Computed values

HSE06 ΔSCF on r2SCAN+rVV10 geometries run on amorphous HfO₂ bearing 6.7 OH groups per square nanometer, N atom (in C6H19AlN3; bonded to 2 C and Al, and to Hf of the surface) of reacted Al(NMe2)3 (turned into C6H19AlN3 (with H from the slab, on Hf and O)), adsorbed at an areal density of 0.84/nm² (remark: its lab check passed, but had no case like this; one small patch, and a learned potential made the glass; other products may be lower) finished: core-level N 1s binding energy (from the vacuum level of the adsorbate-free surface, calibrated to one measured line) = 403.70 eV
HSE06-D3(BJ)//r2SCAN+rVV10 run on β-Si3N4(0001) with 6.0 F and 6.0 NH per nm², etch step (*N)2(*NH)SiF + CF4(g) → (*N)2SiF2 + *NH(CF3) (CF4 breaking the Si-N back bond (to *NH)), 1.50 nm² cell (remark: not checked against measurements) finished: adsorption energy before reaction (negative if bound) = -0.17 eV, reaction energy (from the separated reactants to the product) = 2.99 eV, reaction energy (from the separated reactants to the product, at the best site found) = 2.64 eV
PBEsol ΔSCF on r2SCAN+rVV10 geometries run on Mo(110) (clean surface), C atom (bonded to 3 H, and to 2 Mo of the surface) of intact adsorbed AlHMe2, adsorbed at an areal density of 0.89/nm² (remark: its lab check passed, but had no case like this; partly dissociated, with a bond stretched by over 18%; at best metastable, as a reacted form is lower) finished: core-level C 1s binding energy (from the Fermi level, calibrated to one measured line) = 284.17 eV
BEEF-vdW on rev-vdW-DF2 geometries run on α-quartz SiO2(10-10) with 7.6 vicinal silanols per nm², ordered monolayer of the silanetriol C10H7F17O3Si (O-H* + R-Si(OH)3 → O-Si(OH)2R* + H2O, R = 1H,1H,2H,2H-perfluorodecyl), areal density 3.82 nm⁻², 1-molecule supercell (remark: this kind of calculation missed its lab check; such changes were mostly too negative; the silanes aren't cross-linked) finished: change in work function on coating (the step in the vacuum level, with no band bending) = 2.08 eV
PBEsol ΔSCF on HSE06 geometries run on Al₂O₃ on a 4H-SiC(0001) substrate, Al atom (bonded to 1 O at 1.82 Å, 1 C at 2.04 Å and 2 Al at 2.49 to 2.52 Å; 1.2 Å from the defect's centre; 1.2 Å into the amorphous Al2O3 from the interface at the C face (000-1) of 4H-SiC) at an O vacancy (charge -2; 1.8 Å into the amorphous Al2O3 from the interface at the C face (000-1) of 4H-SiC) in a stack (remark: atoms' shifts narrowly missed their lab check; one small model of the interface; the frozen core made Al's shifts 12% off in test molecules) finished: core-level Al 2p binding-energy shift (relative to the same atom without the defect) = -3.02 eV, initial-state part of the Al 2p shift (relative to the same atom without the defect) = -2.26 eV, final-state (screening) part of the Al 2p shift (relative to the same atom without the defect) = -0.76 eV
r2SCAN run on amorphous In-Zn oxide (In:Zn = 2:1), Zn atom (bonded to 4 O; 3.52 Å from the defect) at an O vacancy holding one H (charge +1; as H on metal; the missing O was bonded to 4 In; nearest metals In at 2.1 Å, In at 2.2 Å, In at 2.4 Å, In at 2.8 Å and Zn at 3.7 Å) (remark: not checked against measurements; a learned potential made the glass; the structure isn't a minimum in HSE06; without the cell's charged background, about 0.2 eV higher per unit of positive charge; with the core hole its sign may differ) finished: initial-state Zn 1s binding-energy shift (relative to its element's mean in the defect-free film) = 0.12 eV, initial-state Zn 1s binding-energy shift (relative to the same atom without the defect) = -0.06 eV
optB88-vdW//rev-vdW-DF2 run on the reaction Ir(hfac)(CO)2(g) + 25/2 H2(g) → Ir(s) + 2 CO2(g) + 5 CH4(g) + 6 HF(g), hfac: hexafluoroacetylacetonate (remark: this method missed its lab check, putting depositions too far uphill) finished: electronic reaction energy = -9.86 eV, reaction free energy with each gas at 1 bar (200 °C) = -8.77 eV, reaction free energy with each gas at 1 bar (300 °C) = -8.90 eV, reaction free energy with each gas at 1 bar (400 °C) = -9.00 eV
HSE06 at r2SCAN's lattice run on zinc-blende SiGe [F-43m], P on Ge's site next to a vacancy of Si, an ordered alloy, charge +1, C3v symmetry, local vibrational mode: the only one, 2-fold degenerate finished: harmonic wavenumber (64-site cell, one k-point) = 452 cm-1
r2SCAN run on amorphous phase of In-Ga-Zn-O with 5:1:6 cation stoichiometry, O atom (bonded to 2 In and 2 Zn; 3.47 Å from the defect) at an O vacancy holding two H (charge 0; as one H on metal and a hydroxyl; the missing O was bonded to 2 In and 1 Ga; nearest metals Ga at 1.9 Å, In at 2.3 Å, In at 2.5 Å, Zn at 3.2 Å and Zn at 3.8 Å) (remark: not checked against measurements; a learned potential made the glass; it may ionize in a larger cell; with the core hole its sign may differ) finished: initial-state O 1s binding-energy shift (relative to its element's mean in the defect-free film) = 0.26 eV, initial-state O 1s binding-energy shift (relative to the same atom without the defect) = -0.15 eV
r2SCAN run on hexagonal Ti [P6₃/mmc], freestanding (101̄0) thin film (t = 1.78 nm), N = 14 atomic layers, both surfaces ending in Ti, truncated 0.85 Å above the next plane, T = 300 K, J ∥ [12̄10], atomic-sphere-projected weights (remark: magnetic here, unlike the bulk, perhaps spuriously; functionals differ widely on its moments; the density wasn't fully converged; its bands differ slightly from the self-consistent ones) finished: share of the ballistic conductance (layer 13 from the top) = 7.7 %, share of the ballistic conductance (layer 14 from the top) = 11.2 %
PBEsol on HSE06 geometries run on monoclinic ZrO₂ [P2₁/c], magnesium atom occupying a zirconium lattice site complexed with a carbon atom occupying an oxygen lattice site (Mg_{Zr}–C_{O}), charge 0, spin 1, on the O site with 3 Zr at a mean 2.09 Å, about C1 symmetry, nucleus: Zr with 6 O at 2.04 to 2.32 Å and 1 C at 2.52 Å, 2.52 Å from the atom with the most spin (remark: the sign means little, as η is near 1) finished: quadrupole coupling eQVzz/h of ⁹¹Zr = -43.8 MHz
RPBE//rev-vdW-DF2 run on atomic H on Me-amd-precovered (2.4 nm⁻²) Ru(101̄5), 1.69 nm² cell, Me-amd: N,N'-dimethylacetamidinate (remark: the same calculation in rev-vdW-DF2 missed its lab check on clean surfaces) finished: formation energy (against H2(g)) = -0.41 eV
binary-encounter-Bethe (BEB) theory on G0W0 levels//ωB97X-D3(BJ) run on gaseous SeOF, name: fluorooxoselenium (remark: not checked against measurements) finished: total electron-impact ionization cross section at 10 eV = 0.000310 Å², total electron-impact ionization cross section at 12 eV = 0.112 Å², total electron-impact ionization cross section at 15 eV = 0.505 Å², total electron-impact ionization cross section at 20 eV = 1.63 Å², total electron-impact ionization cross section at 30 eV = 3.53 Å², total electron-impact ionization cross section at 50 eV = 5.38 Å²
r2SCAN-D4/SMD//B3LYP-D4 run on hydrolysis of the Si–N bond in the SiCN cluster model SiF₃-NHCH₃ by H2O in aqueous solution, associative route in pure H₂O, 3 explicit waters in addition to the reactants (remark: this method missed its lab check; the change with temperature is unreliable; ωB97M-V's Si-N barriers are far below those from measured etch rates) finished: log10 of the Eyring rate per bond in s⁻¹ (80 °C, in pure water) = 6.1, log10 of the Eyring rate per bond in s⁻¹ (160 °C, in pure water) = 7.5
HSE06 on r2SCAN geometries run on beryllium-doped 4H-SiC (P6_3mc) containing 3.0×10²¹ cm⁻³ of substitutional Be_C (6.25% of that sublattice), neutral dopant in a periodic supercell, quasi-cubic site with 4 Si neighbors, undoped r2SCAN lattice parameters, 3m site symmetry, without SOC (remark: not checked against measurements; another form is close in energy, and other methods may prefer it; the valence band edge is ill-defined) finished: computed mean energy of the second-lowest minority-spin impurity band in the gap (above the valence band edge) = 1.08 eV, computed bottom of the second-lowest minority-spin impurity band in the gap (above the valence band edge) = 0.81 eV, computed top of the second-lowest minority-spin impurity band in the gap (above the valence band edge) = 2.72 eV, filling of the second-lowest minority-spin impurity band in the gap = 78 %, share on Be of the second-lowest minority-spin impurity band in the gap = 30 %, share on Be's neighbors of the second-lowest minority-spin impurity band in the gap = 33 %
spin-polarized r2SCAN+rVV10 on geometries relaxed without spin run on shorted capacitor of (0001)-oriented wurtzite-type GaN with (001)-oriented, SrO-terminated SrNbO₃ electrodes, 8-cation-layer film, SrNbO₃ (cubic perovskite) strained to the film lattice, abrupt monodomain model (remark: the same calculation in HSE06 missed its lab check; an electrode reconstructed; carriers spilled into the film in r2SCAN+rVV10, so barriers and fields reflect a pinned band edge, not the interface; in GaN, electron barriers came out too high and hole barriers too low) finished: electron barrier (interface that the polarization points away from) = 2.23 eV, electron barrier (interface that the polarization points toward) = -0.54 eV, hole barrier (interface that the polarization points away from) = 0.08 eV, hole barrier (interface that the polarization points toward) = 2.85 eV
PBE0-D3(BJ)/SMD//B3LYP-D4 run on aqueous cleavage of the Ti-N bond of Ti(NH2)3-NHTi(NH2)3 (a cluster model of a nitrogen-rich nitride of Ti) by HO2⁻ (keeping its O-O bond), extra explicit waters: 3, etchant: 1 M, path: new group binds to the metal first (remark: this method missed its lab check; in ωB97M-V/SMD it lies below a neighboring minimum, so is no barrier from that side; includes the metal's uptake of water; the metal may hold too few waters; forms with a further bridge, which can be much lower, were left out) finished: Gibbs energy of the second transition state relative to the separated reactants (H transfer, 25 °C) = -288.1 kJ/mol
optB86b-vdW on r2SCAN geometries run on hexagonal ZrB₂ [P6/mmm], Ge in solid solution, chemical potentials bounded by the elemental phases or spontaneous vacancy formation, competing compounds not considered (remark: the same calculation in r2SCAN missed its lab check; may not be converged with the cell's size; this route is in doubt) finished: equilibrium activation energy of diffusion by Zr vacancies, from its most stable site (Zr-rich) = 13.72 eV, equilibrium activation energy of diffusion by Zr vacancies, from its most stable site (B-rich) = 6.06 eV
HSE06 (relaxed in HSE06) + transition-state theory with r2SCAN prefactors run on H_i in a-In-Ga-Zn-O (In:Ga:Zn = 3:1:1), 168-atom supercell, sample 8 (remark: a learned potential made the glass; the activation energy is too high, to judge by measurements) finished: log10 of the defect's diffusivity in cm²/s (charge +1, at 100 °C) = -19.7, log10 of the defect's diffusivity in cm²/s (charge +1, at 200 °C) = -15.6
DD-r2SCAN run on HfZrO₄ [Pc], gold atom occupying a hafnium lattice site (Au_{Hf}), net magnetization 0 μB (q = +1), 1 μB (q = 0) (remark: from an extrapolated curve; such barriers missed their lab check, and real ones can be far lower) finished: classical capture barrier from the configuration-coordinate curves (electron capture at charge +1) = 2.23 eV
rev-vdW-DF2 run on otherwise H-covered Si(001)-2×1, band of the rock of GeH3 bonded to Ge (2 modes per cell) at the reacting site before the step GeH3* → GeH* + H2(g) (at the two atoms of one dimer (Ge-GeH3 and Ge-H)), 2.4 nm² cell (remark: not checked against measurements) finished: infrared intensity (per cell, field normal to the surface) = 1.1 km/mol
r2SCAN+rVV10 run on pristine InP(110), Ru atom (in O3Ru; bonded to 3 O, and to In of the surface) of reacted RuO4 (split into O3Ru (on In and P) and O (on In and P)), adsorbed at an areal density of 0.68/nm² (remark: other products may be lower) finished: shortest bond length Ru-O = 1.71 Å, longest bond length Ru-O = 2.06 Å, bond length Ru-In (to the surface) = 2.81 Å, height above the adsorbate-free surface's top heavy atom = 0.8 Å
TASK on r2SCAN geometries run on Zn₂SnO₄ (P₄₁₂₂) with 12.5% of the Sn sites occupied by Ta (1.5×10²¹ cm⁻³), periodic neutral impurities, r2SCAN lattice of the undoped host, spin-orbit coupling neglected (remark: the same calculation in HSE06 missed its lab check) finished: computed change in the band gap on doping (between the host-like band edges) = 0.129 eV
PBE0-D3(BJ)//ωB97X-D3(BJ) run on gaseous Rh(NH3), name: amminerhodium (remark: not checked against measurements) finished: adiabatic electron affinity (the anion is in loosely held pieces) = 0.41 eV, anion vertical detachment energy (the anion is in loosely held pieces) = 1.09 eV